Calculated properties

When a surface Mo atom (bonded to 10 Mo, and to 2 Cl and Mo of the adsorbate; 0.1 Å above the adsorbate-free surface's top heavy atom) beside the adsorbed product of the step MoOCl4 → MoOCl3* + Cl* on uncovered (110) face of molybdenum (adsorbed at a surface density of 0.89 × 10¹⁴ per cm²) is calculated with r2SCAN+rVV10 (remark: the product may have lower forms), the smallest bonded Mo–Mo distance is 2.65 Å, the longest Mo–Mo bond is 3.27 Å, the shortest Mo–Cl_ads bond distance is 2.65 Å, the longest Mo–Cl(ads) bond length is 2.76 Å and the d(Mo_surf–Mo_ads) is 2.86 Å.